Calculated properties

crystal & case & method & remark & result \\
\hline
a layer of atomic F on the Cu(111) surface & 9.9 F atoms/nm² & r2SCAN+rVV10 on rescaled rev-vdW-DF2 geometries & the same calculation in rev-vdW-DF2 missed its lab check on pure metals & mean adsorption energy per F atom (F taken from gaseous HF minus ½ H2, negative if exothermic) -0.32 eV \\
rutile-phase TiO2 with 2 substitutional Si on the Ti sublattice per 8-formula-unit supercell & one special quasirandom structure, stress-free, monoclinic Cm, axes of the ideal rutile cell ordered a ≤ b & PBEsol on r2SCAN+rVV10 geometries & this method missed its lab check & optical permittivity along a 6.17; optical permittivity along b 6.17; optical permittivity along c 7.31 \\